Calculated properties

## an extra Ir atom in amorphous W4N, relaxed from the largest voids, mean over sites
RPBE on r2SCAN geometries results
remark: not checked against measurements; a learned potential made the glass
solution energy (against bulk Ir): 0.07 eV

## one excess Zn atom in hydrogenated a-SiCN at 39 at.% H, charge q = +2, EF − E_VBM = Eg/2, mean of the per-cell minimum-energy sites
r2SCAN results
remark: not checked against measurements; the glass is a bond-switching model; the glass settled further in some cells
solution energy (against bulk Zn): 3.24 eV
solution energy (against a free Zn atom): 1.77 eV

## organosilicate glass (SiCOH) with two methyl groups to three Si (modelled as Si27C18O45H54), one HCl molecule, at one cell's lowest site, centred 2.67 Å from the nearest atom of the undisturbed glass, closest contact H to O 1.80 Å
r2SCAN+rVV10 results
remark: not checked against measurements; the glass is a bond-switching model
solution energy (from the free gas, negative if bound): -0.40 eV
zero-point correction to the solution energy: 0.06 eV

## interstitial Ru atom in phosphosilicate glass with P/Si ratio 1/8, charge q = -1, EF − E_VBM = Eg/2, mean of the per-cell minimum-energy sites
r2SCAN results
remark: not checked against measurements; the glass is a bond-switching model
solution energy (against bulk Ru): 5.22 eV
solution energy (against a free Ru atom): -1.05 eV

## low-k organosilicate glass (SiCOH) with a 1:3 CH3:Si ratio (Si30C10O55H30 supercell), one He atom, lowest-energy site in one cell, centered 2.77 Å from the nearest atom of the pristine glass, shortest contact He–H 2.79 Å
r2SCAN on r2SCAN+rVV10 geometries results
remark: not checked against measurements; the glass is a bond-switching model
solution energy (from the free gas, negative if bound): 0.00 eV

## ditantalum nitride (Ta2N) [P-31m], substitutional Co on the Ta site (Co_Ta), element-rich limits at μi = μi(pure element) or where a vacancy formation energy reaches zero, other compounds neglected
optB86b-vdW on r2SCAN geometries results
remark: not checked against measurements
solution energy (Ta-rich, Co from bulk Co): 2.35 eV
solution energy (N-rich, Co from bulk Co): 0.81 eV

## vanadium disilicide (VSi2) [P6_222], H interstitial (H_i), ground-state site, H source gas: H2
r2SCAN+rVV10 on rescaled r2SCAN geometries results
remark: not checked against measurements
solution energy (without zero-point energy): 0.90 eV
solution energy (with zero-point energy from r2SCAN): 0.99 eV

## nickel monosilicide (NiSi) [Pnma], substitutional Pd on the Ni site (Pd_Ni), element-rich limits at μi = μi(pure element) or where a vacancy formation energy reaches zero, other compounds neglected
RPBE on r2SCAN geometries results
remark: not checked against measurements
solution energy (Ni-rich, Pd from bulk Pd): 0.18 eV
solution energy (Si-rich, Pd from bulk Pd): -0.74 eV

## an extra Cu atom in amorphous Ge2As3Se5, charge 0, mean over cells' lowest sites
DD-PBE0 on r2SCAN geometries results
remark: not checked against measurements; a learned potential made the glass; the guest binds to a flaw of the glass in some cells; charge or spin leaves the guest in some cells
solution energy (against a free Cu atom): -2.98 eV

## Al3Sc [Pm-3m], Ag on Al's site
PBEsol on r2SCAN geometries results
remark: not checked against measurements
solution energy (against bulk Ag and bulk Al): 0.02 eV

## amorphous carbon-doped silicon oxide (SiCOH) with a methyl/Si molar ratio of unity (represented by Si22C22O33H66), one N2 molecule, lowest-energy site in one cell, centered 2.39 Å from the nearest atom of the pristine glass, shortest contact N–H 2.76 Å
PBE0-D3(BJ) on r2SCAN+rVV10 geometries results
remark: not checked against measurements; the glass is a bond-switching model
solution energy (from the free gas, negative if bound): -0.19 eV

## hydrogenated amorphous silicon carbonitride (SiCN:H) with 39% H (modelled as Si36N22C28H54), one NO molecule, at one cell's lowest site, centred 2.64 Å from the nearest atom of the undisturbed glass, closest contact N to H 2.39 Å
rev-vdW-DF2 on r2SCAN+rVV10 geometries results
remark: not checked against measurements; the glass is a bond-switching model; the search can miss sites where the gas takes an electron or reacts
solution energy (from the free gas, negative if bound): -0.31 eV

## aluminum interstitial in amorphous SiO2, net charge 0, mean of per-cell minimum-energy sites
PBEsol on r2SCAN geometries results
remark: not checked against measurements; a learned potential made the glass
solution energy (against bulk Al): 1.81 eV
solution energy (against a free Al atom): -2.00 eV

## RuAl [Pm-3m], interstitial F, most stable site, F next to 2 Al and 2 Ru, F taken from F2 gas
r2SCAN+rVV10 on rescaled r2SCAN geometries results
remark: not checked against measurements
solution energy (without zero-point energy): 0.86 eV
solution energy (with zero-point energy from r2SCAN): 0.89 eV

## molybdenum disilicide (MoSi2) [I4/mmm], substitutional Pt on the Si site (Pt_Si)
PBEsol on r2SCAN geometries results
remark: not checked against measurements; may not be converged with the cell's size
solution energy (against bulk Pt and bulk Si): 2.31 eV

## an extra Li atom in amorphous Nb2O5, charge +1, Fermi level at mid-gap, mean over cells' lowest sites
DD-PBE0 on r2SCAN geometries results
remark: not checked against measurements; a learned potential made the glass
solution energy (against a free Li atom): -5.33 eV

## one additional La atom in an H-free amorphous SiOC network with 9% C, charge q = +1, EF − E_VBM = Eg/2, mean of the per-cell minimum-energy sites
HSE06 on r2SCAN geometries results
remark: not checked against measurements; the glass is a bond-switching model
solution energy (against a free La atom): -6.01 eV

## ruthenium interstitial in amorphous LaAlO3, charge q = -1, EF − E_VBM = Eg/2, mean of the per-cell minimum-energy sites
DD-PBE0 on r2SCAN geometries results
remark: not checked against measurements; a learned potential made the glass
solution energy (against a free Ru atom): -0.42 eV

## low-density amorphous SiO2 network, one N2 molecule, lowest-energy site in one cell, centered 3.26 Å from the nearest atom of the pristine glass, shortest contact N–O 3.26 Å
r2SCAN+rVV10 results
remark: not checked against measurements; the glass is a bond-switching model
solution energy (from the free gas, negative if bound): -0.27 eV
zero-point correction to the solution energy: 0.02 eV

## an extra Rh atom in amorphous SiO2, charge +1, Fermi level at mid-gap, mean over cells' lowest sites
PBEsol on r2SCAN geometries results
remark: not checked against measurements; a learned potential made the glass
solution energy (against bulk Rh): 4.72 eV
solution energy (against a free Rh atom): -1.95 eV

## cobalt aluminide (CoAl) [Pm-3m], one F atom captured by the Al monovacancy, 4 Al and 1 Co neighbouring F, after migration of one Co from its own sublattice to that of Al, energy to create the vacancy included, F supplied by F2 gas, Al removed to a pure Al reservoir
r2SCAN results
remark: not checked against measurements; run without spin, though r2SCAN would give the crystal moments; run without spin, though it lies lower with spin
solution energy (without zero-point energy): 2.10 eV
solution energy (with zero-point energy): 2.11 eV

## Si40C44H60 model of a-SiC:H at 42 at% H, one NO molecule, lowest-energy site in one cell, centered 2.11 Å from the nearest atom of the pristine glass, shortest contact N–H 1.88 Å
rev-vdW-DF2 on r2SCAN+rVV10 geometries results
remark: not checked against measurements; the glass is a bond-switching model; the search can miss sites where the gas takes an electron or reacts
solution energy (from the free gas, negative if bound): -0.23 eV

## NbN [P-6m2], Co on N's site
PBEsol on r2SCAN geometries results
remark: not checked against measurements
solution energy (against bulk Co and N2): 7.47 eV

## Si2N2O with an amorphous structure, one Ar atom, lowest-energy site in one cell, centered 3.21 Å from the nearest atom of the pristine glass, shortest contact Ar–O 3.23 Å
r2SCAN on r2SCAN+rVV10 geometries results
remark: not checked against measurements; a learned potential made the glass
solution energy (from the free gas, negative if bound): -0.05 eV

## Ni_i in a-SiN:H ([H] = 20 at.%), charge q = -1, EF − E_VBM = Eg/2, mean of the per-cell minimum-energy sites
r2SCAN results
remark: not checked against measurements; the glass is a bond-switching model; the guest binds to a flaw of the glass in some cells
solution energy (against bulk Ni): 1.76 eV
solution energy (against a free Ni atom): -2.83 eV

## titanium carbide (TiC) [Fm-3m], substitutional Ru on the C site (Ru_C), element-rich limits at μi = μi(pure element) or where a vacancy formation energy reaches zero, other compounds neglected
r2SCAN results
remark: not checked against measurements
solution energy (Ti-rich, Ru from bulk Ru): 5.28 eV
solution energy (C-rich, Ru from bulk Ru): 6.08 eV

## an extra Bi atom in organosilicate glass (SiCOH) with CH2 as a quarter of its bridges, charge +1, Fermi level at mid-gap, mean over cells' lowest sites
HSE06 on r2SCAN geometries results
remark: not checked against measurements; the glass is a bond-switching model
solution energy (against a free Bi atom): 0.77 eV

## Ta4N3 [I4/mmm], substitutional Ru on the N site (Ru_N), ordered alloy, most stable of the symmetry-inequivalent sites
PBEsol on r2SCAN geometries results
remark: not checked against measurements
solution energy (against bulk Ru and N2): 8.12 eV

## MoC [P-6m2], Ru on Mo's site
RPBE on r2SCAN geometries results
remark: not checked against measurements
solution energy (against bulk Ru and bulk Mo): 0.94 eV

## amorphous SiOCN with 11% H (modelled as Si40O40N18C10H14), one H2 molecule, at one cell's lowest site, centred 2.95 Å from the nearest atom of the undisturbed glass, closest contact H to H 2.84 Å
r2SCAN+rVV10 results
remark: not checked against measurements; the glass is a bond-switching model
solution energy (from the free gas, negative if bound): -0.14 eV
zero-point correction to the solution energy: 0.05 eV

## HfSiO4 with an amorphous structure, one He atom, lowest-energy site in one cell, centered 3.15 Å from the nearest atom of the pristine glass, shortest contact He–O 3.15 Å
r2SCAN+rVV10 results
remark: not checked against measurements; a learned potential made the glass
solution energy (from the free gas, negative if bound): -0.05 eV
zero-point correction to the solution energy: 0.01 eV

## CuAl2 [I4/mcm], H trapped at a vacancy of Al, H next to 2 Al, including the vacancy's formation, H taken from H2 gas, removed Al referred to the pure element
r2SCAN results
remark: not checked against measurements
solution energy (without zero-point energy): 1.48 eV
solution energy (with zero-point energy): 1.53 eV